At the DFT-HSE06 level, a pair made of an interstitial hydrogen atom and oxygen-site carbon (H_i–C_O) in baddeleyite-type hafnium(IV) oxide (O site type: 4 × Hf at mean 2.20 Å, spin polarization 1 μB at q = -2 and 0 μB at q = -3) (remark: one charge is never the lowest (negative U); the pair isn't bound at some charges; such energies were too low in their lab check) shows a vertical emission energy for radiative electron capture at charge state -2 of 1.58 eV and a vertical electron photoionization energy of the defect in charge state -3 of 3.52 eV.
At the DD-r2SCAN level, a pair made of a vacancy on the silicon sublattice and carbon-site oxygen (VSi–OC) in 4H-carborundum (C_h–Si_k site pair, total magnetization 2 μ_B (q = 0) and 1 μ_B (q = -1)) (remark: such values missed their lab check) shows a vertical emission energy for radiative electron capture at charge state 0 of 1.02 eV, a vertical electron photoionization energy of the defect in charge state -1 of 1.72 eV, a vertical emission energy for recombination of a valence band hole with the defect in charge state -1 of 1.78 eV and a vertical valence-band-to-defect transition energy, initial charge 0 of 2.48 eV.
At the DD-r2SCAN level, aluminum-site yttrium (YAl) in alpha-aluminum(III) oxide in R-3c, rhombohedral (μ_tot(q = +1) = 1 μB, μ_tot(q = 0) = 0 μB) (remark: such values missed their lab check) shows a vertical emission energy for radiative electron capture at charge state +1 of 6.81 eV and a vertical valence-band-to-defect transition energy, initial charge +1 of 3.34 eV.
According to DD-r2SCAN, P on Si's site in α-quartz SiO2 in P3221 (net spin 1 μB at charge 0 and 0 μB at charge -1, in a metastable form at charge 0) (remark: one charge is never the lowest (negative U); such values missed their lab check) has a vertical emission energy for radiative electron capture at charge state 0 of 0.68 eV, a vertical electron photoionization energy of the defect in charge state -1 of 7.20 eV, a vertical emission energy for recombination of a valence band hole with the defect in charge state -1 of 3.38 eV and a vertical valence-band-to-defect transition energy, initial charge 0 of 9.90 eV.
According to DFT-HSE06, gallium-site gold (AuGa) in α-gallium mononitride (μ_tot(q = -1) = 1 μB, μ_tot(q = -2) = 0 μB) (remark: such energies were too low in their lab check) has a vertical emission energy for radiative electron capture at charge state -1 of 0.49 eV, a vertical electron photoionization energy of the defect in charge state -2 of 1.49 eV, a vertical emission energy for recombination of a valence band hole with the defect in charge state -2 of 1.73 eV and a vertical valence-band-to-defect transition energy, initial charge -1 of 2.72 eV.
At the HISS level, Mo on Zr's site in monoclinic ZrO2 in P21/c (net spin 1 μB at charge +1 and 2 μB at charge 0) (remark: the host also self-traps holes; such values missed their lab check) shows a vertical emission energy for recombination of a valence band hole with the defect in charge state 0 of 1.87 eV and a vertical valence-band-to-defect transition energy, initial charge +1 of 4.10 eV.
According to DFT-HSE06, Sb on Si's site next to interstitial Cl in diamond cubic Si in Fd-3m (net spin 1 μB at charge +1 and 0 μB at charge 0, in a metastable form at charge +1) (remark: it has rearranged away from the named sites; one charge is never the lowest (negative U); the pair isn't bound at some charges; such energies were too low in their lab check) has a vertical emission energy for radiative electron capture at charge state +1 of 0.54 eV, a vertical electron photoionization energy of the defect in charge state 0 of 0.85 eV, a vertical emission energy for recombination of a valence band hole with the defect in charge state 0 of 0.29 eV and a vertical valence-band-to-defect transition energy, initial charge +1 of 0.60 eV.
At the HISS level, Ag on Si's site in beta-Si3N4 in P63/m (net spin 3 μB at charge 0 and 2 μB at charge -1) (remark: such values missed their lab check) shows a vertical emission energy for radiative electron capture at charge state 0 of 4.60 eV, a vertical electron photoionization energy of the defect in charge state -1 of 6.07 eV, a vertical emission energy for recombination of a valence band hole with the defect in charge state -1 of 0.56 eV and a vertical valence-band-to-defect transition energy, initial charge 0 of 2.03 eV.
According to DFT-r2SCAN, oxygen-site tellurium (TeO) in monoclinic gallium sesquioxide (O site type: 3 × Ga at mean 1.91 Å, spin polarization 1 μB at q = +3 and 0 μB at q = +2) (remark: one charge is never the lowest (negative U); such energies were too low in their lab check) has a vertical emission energy for radiative electron capture at charge state +3 of 1.22 eV.